MgZnO2 (Pmc21) with Mo on 12.5% of the Zn sites (2.6×10²¹ cm⁻³), ordered alloy, periodic array of neutral dopants, at the undoped r2SCAN lattice, site symmetry m, no spin-orbit coupling by HSE06 on r2SCAN geometries (remark: not checked against measurements; the host is distorted throughout the cell; another form is close in energy, and other methods may prefer it) -> computed minimum filled-to-empty band gap E_gap of the doped material across the Brillouin-zone sampling points 2.387 eV
AlN (P63mc) with Si on 1.39% of the Al sites (6.7×10²⁰ cm⁻³), periodic array of neutral dopants, at the undoped r2SCAN lattice, site symmetry m, no spin-orbit coupling by TASK on r2SCAN geometries (remark: not checked against measurements; another form is close in energy, and other methods may prefer it; other states lie between the host-like edges) -> computed minimum filled-to-empty band gap E_gap of the doped material across the Brillouin-zone sampling points 1.219 eV
Cd-substituted SiGe (F-43m, 3.12% Cd occupancy on the Si site, 7.3×10²⁰ cm⁻³), ordered alloy, periodically repeated neutral dopants, lattice constants fixed at the undoped r2SCAN values, no SOC by HSE06 on r2SCAN geometries (remark: not checked against measurements; a negative gap means that bands overlap; its carriers are neither clearly free nor bound) -> computed minimum filled-to-empty band gap E_gap of the doped material across the Brillouin-zone sampling points -0.368 eV
Si3Ge (P-4m2) with a substitutional N concentration of 3.8×10²⁰/cm³ (3.12% of Ge lattice sites), ordered-alloy crystal, periodically repeated neutral dopant, fixed undoped r2SCAN cell, mirror-only (m) site, no spin–orbit coupling by LAK on r2SCAN geometries (remark: not checked against measurements; another form is close in energy, and other methods may prefer it) -> computed minimum filled-to-empty band gap E_gap of the doped material across the Brillouin-zone sampling points 0.620 eV
c-BN:Si (F-43m) with Si_N on 1.56% of N sites, 1.3×10²¹ cm⁻³, ordered doping, neutral 3m-symmetry centers, lattice parameters constrained to undoped r2SCAN values, excluding spin-orbit coupling by LAK on r2SCAN geometries (remark: not checked against measurements; another form is close in energy, and other methods may prefer it; other states lie between the host-like edges) -> computed minimum filled-to-empty band gap E_gap of the doped material across the Brillouin-zone sampling points 0.527 eV